First-principles data

Crystal, Case, Method, Remark, "Removal energy (at the easiest site found, with any ligands taken from the surface) [eV]"
"(0001) surface of AlN, three quarters of its topmost aluminum atoms capped by OH and the remainder by H2O, following adsorption of 2.0 HCl per square nanometer", "removal of one surface atom as NH3(g), cell area 1.00 nm²", HSE06//r2SCAN+rVV10, "not checked against measurements; a rebuilt layer, which a real surface needn't reach; an upper bound; the polar slab has an unscreened field; the starting surface has a lower form", 2.93
"O-covered 4H-SiC(11-20) (bare starting surface, 22.4 O nm⁻²)", "removal of one surface atom as CO2(g), cell area 1.07 nm²", rev-vdW-DF2//r2SCAN+rVV10, "not checked against measurements; a lower structure may exist; a rebuilt layer, which a real surface needn't reach; an upper bound", 1.41
"Br-covered Al(100) at a coverage of 6.3 Br atoms/nm², starting from the clean surface", "removal of one surface atom as AlBr(g), cell area 1.27 nm²", r2SCAN+rVV10, "not checked against measurements; a rebuilt layer, which a real surface needn't reach; an upper bound", 2.56
"rearranged form of hydroxylated tetragonal SrTiO3(001), SrO-ended, with OH that bridge two Sr and lattice OH, after adsorbing 1.7 HF per nm²", "removal of one surface atom as H2O(g), 1.21 nm² cell", RPBE//r2SCAN+rVV10, not checked against measurements; an upper bound, 0.59
hydroxylated bixbyite Y2O3(111) slab with 3.1 OH_br per nm² plus 3.1 adsorbed HCl per nm², "removal of one surface atom as H2O(g), cell area 1.94 nm²", HSE06//r2SCAN+rVV10, "not checked against measurements; a rebuilt layer, which a real surface needn't reach; an upper bound", 0.80
"hydroxylated monoclinic ZrO2 (001) surface with 7.5 bridging OH/nm², after uptake of 3.7 HCl/nm²", "removal of one surface atom as H2O(g), cell area 1.07 nm²", r2SCAN+rVV10, not checked against measurements; an upper bound, 1.62
Ge(111) terminated with 1 ML H (one per top Ge atom) and loaded with 3.2 HCl/nm², "removal of one surface atom as GeCl2(g), cell area 1.25 nm²", r2SCAN+rVV10, "not checked against measurements; a rebuilt layer, which a real surface needn't reach; an upper bound", 3.47
Si(111) terminated with 1 ML H (one per top Si atom) and loaded with 1.7 HCl/nm², "removal of one surface atom as SiHCl2(g), cell area 1.15 nm²", rev-vdW-DF2//r2SCAN+rVV10, "not checked against measurements; a rebuilt layer, which a real surface needn't reach; an upper bound", 3.02